Compound; Case; Theory; Remark; Isotropic hyperfine interaction with the oxygen-17 nucleus [MHz]; ¹⁷O dipolar hyperfine coupling T (A∥ = a_iso + 2T) [MHz]; e²qQ/h for ¹⁷O [MHz]; net unpaired spin inside the atomic Voronoi polyhedron [electrons]
monoclinic HfO2; pair made of O-site N and Hf-site Y, charge -1, spin 1/2, on the O site with 4 Hf at a mean 2.20 Å, about C1 symmetry, nucleus: O with 3 Hf at 2.13 to 2.19 Å and 1 Y at 2.24 Å, 2.73 Å from the atom with the most spin; DD-PBE0 on HSE06 geometries; this charge is never the stable one; -6.60; -3.96; 1.43; 0.021